r2SCAN+rVV10 predicts that the (110) surface of MgCu5 (space group C2/m) (10.0 Å thick film) has a workfunction of 4.52 eV.

HSE06 gives the (10-11) surface of Ti4C (space group R-3m) (7.7 Å thick film) a workfunction of 3.10 eV.

OFR2 gives Mo3Cu4Al4 (space group Cm) an electronic density of states near the Fermi level (within about 0.4 eV) of 0.517 states/eV per atom.

vdW-DF-C09 predicts that an In-on-Tl substitution in PdAgTl2Cl6 (space group I4/m) (on 1 of 6 sublattice sites) has an electronic density of states near the Fermi level (within about 0.4 eV) of 0.224 states/eV per atom.